Simulation summary

## a-InGaZnO (In:Ga:Zn = 3:2:1), In atom (neighbours O at 2.02, 2.07, 2.17, 2.22, 2.35 and 2.49 Å; nearest metal In at 3.09 Å; 2.64 Å from the defect) at interstitial H (charge +1; as a hydroxyl; nearest metals Ga at 2.4 Å, In at 2.6 Å, In at 2.9 Å, In at 2.9 Å and In at 3.1 Å)
r²SCAN results
remark: not checked against measurements; a learned potential made the glass; includes a lasting rearrangement of the glass; without the cell's charged background, about 0.2 eV higher per unit of positive charge; with the core hole its sign may differ
In 1s BE shift (initial state only) vs. mean In BE of the defect-free film: 0.25 eV
change in the atom's initial-state In 1s binding energy on introducing the defect: 0.51 eV

## gas-phase reaction GaCpMe2 → GaCpMe + Me
a collision-limit estimate on ωB97M(2)//PBE0-D3(BJ) results
remark: not checked against measurements
log₁₀ of the upper-bound high-pressure-limit rate coefficient in s⁻¹ at 200 °C: -15.7
log₁₀ of the upper-bound high-pressure-limit rate coefficient in s⁻¹ at 300 °C: -9.8
log₁₀ of the upper-bound high-pressure-limit rate coefficient in s⁻¹ at 400 °C: -5.6

## the first transition state in the aqueous oxidation of the Si-Si bond of SiH2(OH)-SiF3 (a cluster model of silicon) by H2O2, 3 further explicit waters, etchant at 1 mol/L, multistep oxidation; at this point: Si-O forms and H transfer
B3LYP-D4/C-PCM results
r(Si–Si_leaving): 2.342 Å
modulus of the imaginary frequency ω_i: 411 cm^-1

## the gas-phase dissociative electron attachment e⁻ + WOS → WO⁻ + S
PBE0-D3(BJ)//ωB97X-D3(BJ) results
remark: not checked against measurements; a ground state's spin is unsure
thermochemical reaction threshold ΔE(0 K): 3.89 eV

## CH3NH2 adsorbed on the Si-terminated Mo3Si(110) surface
rev-vdW-DF2 results
vibrational zero-point energy change accompanying adsorption: 0.09 eV
net Bader charge of the adsorbate: 0.07 e
adsorption-induced work function change at a coverage of one adsorbate per 1.35 nm²: -0.63 eV
upper end of the adsorbate's harmonic vibrational spectrum: 3405 cm^-1

## GaN (P63mc) with Mg on 2.78% of the Ga sites (1.2×10²¹ cm⁻³), periodic array of neutral dopants, at the undoped r2SCAN lattice, no spin-orbit coupling
LAK on r²SCAN geometries results
remark: not checked against measurements
zone-folding-corrected Fermi velocity ratio v_F(doped)/v_F(undoped band): 0.90
spectral weight of the band crossing E_F after unfolding: 82 %
site-projected band weight on Mg (Fermi surface): 0.8 %
pre-doping band weight on the replaced atom at E_F: 0.7 %

## amorphous oxide of Ga and Zn in the atomic ratio 1:2, Zn atom (with a share of the trapped electrons; neighbours O at 2.00, 2.02 and 2.07 Å; nearest metal Ga at 2.38 Å; 3.23 Å from the defect) at interstitial H (charge -1; as a hydroxyl; nearest metals Ga at 2.3 Å, Zn at 2.4 Å, Ga at 2.7 Å, Ga at 2.8 Å and Zn at 2.9 Å)
LAK on r²SCAN geometries results
remark: such values missed their lab check; a learned potential made the glass; metals trap two of the electrons, and in HSE06 such forms are almost never as stable as charge +1
nuclear quadrupole coupling constant C_Q of ⁶⁷Zn: -25.6 MHz
EFG asymmetry parameter η: 0.67

## cluster of 6 W atoms on a MoSe2 monolayer, lowest in energy among the heaped or upright isomers
r²SCAN+rVV10 results
shortest intracluster W–W distance: 2.40 Å
minimum distance to surface Se atoms: 2.45 Å
Bader charge transfer from the cluster to the support (positive when the cluster loses electrons): 1.36 e
total Hirshfeld spin moment of the cluster: 0.0 μ_B
cluster adhesion energy referenced to the unrelaxed gas-phase cluster in its supported shape (positive means bound): 5.43 eV

## BaAg (Pnma), r2SCAN structure, axes b < c < a
LAK + Boltzmann transport with a constant mean free path results
remark: the same calculation in r2SCAN missed its lab check; the mean Hall coefficient's sign depends on the scattering that is assumed
ordinary low-field Hall coefficient R_H for B ∥ a at 295 K (negative for electrons): -1.20 ×10⁻¹⁰ m³/C
295 K ordinary Hall coeff. (low field, B along b, − for electrons, + for holes): -7.55 ×10⁻¹⁰ m³/C
low-field ordinary R_H (295 K, H ∥ c): -1.33 ×10⁻¹⁰ m³/C
ordinary Hall effect (OHE) coefficient averaged over orientations at 295 K (weak field, negative for electrons): -3.36 ×10⁻¹⁰ m³/C

## NF3 on an initially clean (100) surface of TiN, coverage 0.86 per nm², reacted: split into N (on N and Ti) and 3 × F (on Ti), 3 F-N bonds opened
rev-vdW-DF2 results
remark: the same calculation in r2SCAN+rVV10 missed its lab check; other products may be lower
adsorption energy with surface reaction, referenced to the gas-phase molecule (exothermic negative): -9.73 eV

## Mo(110) clean surface, reaction AlHMe2 → AlMe2* + H* (dissociative adsorption), 1.12 nm² slab cell
RPBE//r²SCAN+rVV10 results
remark: r2SCAN+rVV10 missed its lab check on barriers; a barrierless path may exist
surface reaction barrier from the adsorbed reactant, E_act: 0.07 eV
E_TS relative to separated reactants: -1.65 eV
ΔE‡_rev: 0.10 eV

## amorphous SiO2 on amorphous InGaZnO4, Si atom (bonded to 4 O at 1.61 to 1.63 Å; 5.5 Å into the amorphous SiO2 from the interface) in a stack
HSE06 ΔSCF results
remark: atoms' shifts narrowly missed their lab check; one small model of the interface; the frozen core made Si's shifts 12% too large in test molecules
Si 2p binding energy shift relative to the average inside the amorphous SiO2: 0.02 eV